First-principles data

Within HSE06 on r2SCAN geometries, an H atom (neighbours Zn at 1.66 Å (which has 3 O), In at 1.87 Å (5 O), Zn at 1.97 Å (4 O); nearest O at 2.45 and 2.48 Å) at an O vacancy holding one H (charge -1; as H on metal; the missing O was bonded to 1 In, 1 Ga and 2 Zn; nearest metals Zn at 1.6 Å, Zn at 1.9 Å, Ga at 2.2 Å, In at 2.6 Å and Ga at 3.0 Å) in a-InGaZnO4 (cooling rate 3 K/ps) (remark: such values missed their lab check, which had only other elements; a learned potential made the glass; metals trap two of the electrons, and in HSE06 such forms are almost never as stable as charge +1) is found to have a quadrupole coupling C_Q of ²H of 0.039 MHz and a field-gradient asymmetry η of 0.89.

the (-301) twin domain boundary in β-Ga2O3 was studied in DFT-r2SCAN (remark: not checked against measurements), where its work of separation equals 1.41 J/m².

Within DFT-HSE06, a Si dangling bond (backed by three Si, a centre of the Pb family) near the interface of SiO2 on Si(001) (model 3) (0.9 Å into the Si from interface 1) (remark: one site in one model; this method failed its lab check) is found to have a transition level above valence band of Si (0/-1) of 0.85 eV, a transition level below conduction band of Si (0/-1) of 0.28 eV, a transition level above valence band of amorphous SiO2 (0/-1) of 4.27 eV and a transition level below conduction band of amorphous SiO2 (0/-1) of 3.20 eV.

Within RPBE//PBE0-D3(BJ), the gas-phase reaction CHCCHCCHCHO → CHCCHCCH + HCO (remark: not checked against measurements) is found to have a reaction enthalpy at 298 K of 266.0 kJ/mol.

a free-standing (001) film of 2 cation layers cut from tetragonal (P42/nmc) ZrO2 (indexed on a 3.6 × 3.6 × 5.2 Å cell, with 2 H2O taken up on each face per 26 Å² cell) was studied in r2SCAN+rVV10 (remark: not checked against measurements; the film left that phase as it relaxed, and what it became depends on the search), where its mean bond length in cation layer 1 (counted from the surface, mean of both faces) equals 2.181 Å.

One NH3 molecule in standard-density a-SiO2 network prepared by the bond-switch technique (lowest-energy interstitial site of one cell, centre 2.36 Å from the nearest pristine host atom, shortest contact with the host N···Si 2.00 Å, static configuration) was studied in r2SCAN+rVV10 (remark: the glass is a bond-switching model), where its Bader charge of the molecule equals 0.05 e, its longest bond length in the molecule equals 1.022 Å, its largest displacement of an atom of the glass equals 0.35 Å and its strain energy of the glass equals 1.08 eV.

Within harmonic transition-state theory on r2SCAN+rVV10//rev-vdW-DF2, the I-transfer step from adsorbed AlHI to the Mo(110) surface, AlHI* → AlH* + I* (remark: the same calculation in rev-vdW-DF2 missed its lab check on barriers) is found to have a log10 of the backward rate constant in s⁻¹ (300 °C, per site at unit coverages) of 8.5.

Within r2SCAN+rVV10, the reaction BH2* + H* → BH* + H2(g) (elimination from an adsorbed fragment; the group's H leaves with the other site's H) at the two atoms of one dimer (Ge-BH2 and Ge-H) on otherwise H-covered Si(001)-2×1 (2.36 nm² cell) (remark: not checked against measurements; other bonds change too; the initial surface has a lower form; the surface rearranged as it relaxed) is found to have a reaction energy (to the separated products) of 1.30 eV and a reaction energy (to the adsorbed products, before desorption) of 1.28 eV.

the formation of [InCl5(H2O)]²⁻ from [InCl4(H2O)2]⁻ and Cl⁻ with loss of H2O in aqueous solution was studied in r2SCAN-D4/SMD//B3LYP-D4 with 12 explicit outer waters (remark: the same calculation in ωB97M-V/SMD missed its lab check; the method's mean absolute error on like measurements is 1.9 log units), where its log10 of the binding constant at 25 °C equals -7.2.

the hydrogen–lanthanum neutral-atom pair in isolation (positive sign corresponds to δ+ on La, lowest electronic state obtained) was studied in scalar-relativistic r2SCAN, where its dipole moment (0.6 Å apart) equals -0.19 D, its dipole moment (0.7 Å apart) equals 0.00 D, its dipole moment (0.8 Å apart) equals 0.30 D, its dipole moment (0.9 Å apart) equals 0.55 D, its dipole moment (1 Å apart) equals 0.69 D and its dipole moment (1.1 Å apart) equals 0.76 D.

the CH3C(CH2)CC(CH2)CH3 adsorbate on Ru(10-11) was studied in rev-vdW-DF2, where its net Bader charge on the adsorbate equals -0.69 e, its work function change on adsorption (one adsorbate per 0.93 nm²) equals -1.18 eV and its highest harmonic wavenumber of the adsorbate equals 3024 cm-1.

Within B3LYP-D4/C-PCM with no outer waters, [Rh(OH)2(H2O)4]⁺ in aqueous solution (singlet octahedral complex) is found to have a bond length from Rh to hydroxide of 1.972 Å, a shortest bond length from Rh to water of 2.056 Å and a longest bond length from Rh to water of 2.140 Å.

adsorbed HF on Al/Rh-terminated RhAl(110) was studied in rev-vdW-DF2 (remark: this method missed its lab check), where its adsorption energy (negative if bound) equals -0.24 eV.

the fluorine–nickel neutral-atom pair in isolation (lowest-energy state found, with respect to the isolated atoms) was studied in scalar-relativistic LDA (remark: not checked against measurements), where its interaction energy (0.125 Å apart) equals 12007.5 eV, its interaction energy (0.15 Å apart) equals 8648.3 eV, its interaction energy (0.2 Å apart) equals 4895.4 eV, its interaction energy (0.25 Å apart) equals 3048.4 eV, its interaction energy (0.3 Å apart) equals 2044.1 eV and its interaction energy (0.35 Å apart) equals 1411.3 eV.

gaseous Ta(SiH3)F4 (name: tetrafluoro(silyl)tantalum) was studied in ωB97M-V//ωB97X-D3(BJ), where its change in the cation's energy on relaxing from the neutral's geometry (the cation is rearranged) equals -2.37 eV and its change in the anion's energy on relaxing from the neutral's geometry equals -0.69 eV.

a substitutional oxygen impurity on a host site 2.2 Å below the stepped (211) face of rhodium (O shifts off the site during geometry optimization) was studied in r2SCAN+rVV10 on rescaled rev-vdW-DF2 geometries (remark: the same calculation in rev-vdW-DF2 missed its lab check on pure metals; the slab may have a lower magnetic state; metastable, as the impurity lies over 1 eV lower away from the site), where its substitution energy (O taken from gaseous H2O minus H2, Rh returned to solid Rh) equals 3.30 eV and its segregation energy (from the like site 4.5 Å deep, negative if this site is favored) equals -0.33 eV.

Within optB88-vdW//r2SCAN+rVV10, the reaction O-H* + GeCl4 → O-GeCl3* + HCl on amorphous Si2N2O surface model with NH2, OH and NH groups at respective areal densities of 1.7, 3.4 and 3.4 nm⁻² (slab cell with a surface area of 1.18 nm²) (remark: not checked against measurements; its edge-sharing tetrahedra may be unusually reactive; one patch of a glass that a learned potential made; the adsorbed by-product has given its proton to another atom; the slab has a lower form) is found to have a reaction energy (from the separated reactants to the adsorbed products) of -0.62 eV and a desorption energy of the gaseous product of 0.44 eV.

Within LDA on r2SCAN+rVV10 geometries, a shorted capacitor of polar (Pca21) Hf0.5Zr0.5O2 (001) between Mo(110) electrodes (8 cation planes thick, ordered alloy, bcc Mo strained to fit the film, abrupt single-domain model, polarization counted from cubic fluorite, with 1/2 H added for each outermost cation at its top interface, polarized toward the top interface) (remark: not checked against measurements) is found to have a shift of the top interface's electron barrier from the stoichiometric interface's of 0.39 eV.

Within HISS, Zr substituting for Hf paired with an interstitial H atom (Zr(Hf)–H(i)) in monoclinic HfO2 (space group No. 14) (total magnetization (μB): 1 for q = 0, 0 for q = -1, metastable minimum for q = 0) (remark: one charge is never the lowest (negative U); one vibration describes it poorly; the host also self-traps holes; such values missed their lab check) is found to have an emission width at 0 K (hole capture at charge -1) of 0.62 eV.

An O atom (bonded to 4 In; 3.60 Å from the defect) at interstitial H (charge +1; as a hydroxyl; nearest metals In at 2.5 Å, In at 2.5 Å, In at 2.7 Å, In at 2.8 Å and In at 2.9 Å) in amorphous form of In2O3 was studied in HSE06 on r2SCAN geometries (remark: such values missed their lab check; a learned potential made the glass), where its quadrupole coupling C_Q of ¹⁷O equals 2.14 MHz.

An ordered monolayer of the carboxylic acid C13H26O2 (R-COOH → RCOO* + ½ H2, R = dodecyl) on adsorbate-free Cu(100) surface was studied in r2SCAN+rVV10 on rev-vdW-DF2 geometries (remark: not checked against measurements; a small difference, which magnifies errors), where its reaction energy per added molecule (on going from 3.94 to 4.51 per nm², negative if favourable) equals -1.7 eV and its reaction energy per added molecule (on going from 4.51 to 5.26 per nm², negative if favourable) equals -2.3 eV.

Within DFT-HSE06, a substitutional Ni dopant (Ni(Si)) in diamond cubic Si (space group No. 227) (ground-state structure at each charge state q) (remark: the spin is unsure) is found to have a lowest principal value of the elastic dipole (positive if it expands the crystal) (charge -2, Fermi level at the valence band top) of -5.8 eV, a middle principal value of the elastic dipole (positive if it expands the crystal) (charge -2, Fermi level at the valence band top) of -5.3 eV and a highest principal value of the elastic dipole (positive if it expands the crystal) (charge -2, Fermi level at the valence band top) of 2.0 eV.

Within harmonic transition-state theory on RPBE//rev-vdW-DF2, *MoCl4 → *MoCl3 + *Cl on t-MoSi2(112) (tetragonal phase, Si-terminated) (remark: the barrier may be too low, as DFT didn't follow the whole path; it probably has a faster way to split) is found to have a log10 of the forward rate constant in s⁻¹ (200 °C) of 13.0, a log10 of the forward rate constant in s⁻¹ (300 °C) of 13.1, a log10 of the forward rate constant in s⁻¹ (400 °C) of 13.1, a log10 of the backward rate constant in s⁻¹ (300 °C, per site at unit coverages) of -6.9 and a log10 of the reaction probability per collision from the gas (300 °C) of 0.0.

Within ωB97M-V//PBE0-D3(BJ), the gas-phase reaction GeF4 + H2O → GeF3(OH) + HF (remark: not checked against measurements; the barrier from the reactants' complex may be much higher) is found to have an activation enthalpy at 298 K (one step, from separated reactants) of 47.7 kJ/mol, a Gibbs energy of activation at 298 K and 1 bar (one step, from separated reactants) of 88 kJ/mol, a Gibbs energy of activation at 500 K and 1 bar (one step, from separated reactants) of 116 kJ/mol and a Gibbs energy of activation at 700 K and 1 bar (one step, from separated reactants) of 144 kJ/mol.